Computed values

transition-state theory on rev-vdW-DF2//r²SCAN+rVV10 predicts that the reaction EtSH → SEt* + H* (by S-H scission, opening one of the surface's Si-O bonds; EtSH = ethanethiol) on SiOCH, modeled as methylated amorphous SiO₂ with 2.8 Si-CH₃ and 1.4 OH per nm² (1.45 nm² slab cell, gas phase at 10 Pa) (remark: this method missed its lab check on sticking probabilities; one patch of a glass that a learned potential made; the product can fall back, so it assumes a further step that takes 1 s; the slab may have a lower form) has a log10(r_net / s⁻¹) per site at 150 °C, competing reactions neglected of -13.4, a log10(r_net / s⁻¹) per site at 250 °C, competing reactions neglected of -13.5, a log10(r_net / s⁻¹) per site at 350 °C, competing reactions neglected of -13.5 and a log10(r_net / s⁻¹) per site at 450 °C, competing reactions neglected of -13.4.